Formula & Case & Functional & Remark & Result \\
\hline
hydroxyl-covered anatase TiO$_{2}$(001) with a terminal OH density of 4.7 × 10¹⁴ cm⁻² & surface Ti atom (bonded to 5 O, and to Cl of the adsorbate; 1.6 Å below the adsorbate-free surface's top heavy atom; one of 2 alike) beside intact adsorbed Si(nPr)Cl3, surface coverage 0.78 nm⁻² & r²SCAN ΔSCF on r²SCAN+rVV10 geometries & its lab check passed, but had no case like this; the real surface's full reconstruction is left out; less sure for a transition metal in a compound & core-level Ti 2p3/2 binding-energy shift (relative to the substrate's own line) -0.06 eV; initial-state part of the Ti 2p3/2 shift (relative to the substrate's own line) -0.11 eV; final-state (screening) part of the Ti 2p3/2 shift (relative to the substrate's own line) 0.05 eV \\
bare, unpassivated (001) surface of the C54 polymorph of TiSi$_{2}$ & surface Ti atom (bonded to 7 Si, and to O of the adsorbate; 0.1 Å below the adsorbate-free surface's top heavy atom; one of 2 alike) beside reacted SO2 (split into 2 × O (on Si and Ti) and S (on Si and Ti)), surface coverage 0.64 nm⁻² & r²SCAN ΔSCF on r²SCAN+rVV10 geometries & its lab check passed, but had no case like this; the thin slab distorts; the surface is metastable, as it has a lower form; other products may be lower & core-level Ti 2p3/2 binding-energy shift (relative to the substrate's own line) 0.49 eV; initial-state part of the Ti 2p3/2 shift (relative to the substrate's own line) 0.82 eV; final-state (screening) part of the Ti 2p3/2 shift (relative to the substrate's own line) -0.33 eV \\
bare TiN(100) surface & surface Ti atom (bonded to 5 N, and to C of the adsorbate; level with the adsorbate-free surface's top heavy atom; one of 2 alike) beside reacted NiCp2 (split into C5H5Ni (on N) and C5H5 (on Ti)), surface coverage 0.86 nm⁻² & PBEsol ΔSCF on r²SCAN+rVV10 geometries & its lab check passed, but had no case like this; other products may be lower & core-level Ti 2p3/2 binding-energy shift (relative to the substrate's own line) 0.17 eV \\